Simulation summary

At the LDA level, vanadium gold carbide (V2AuC) (R3m) shows a cell volume per atom of 11.9 Å³/atom.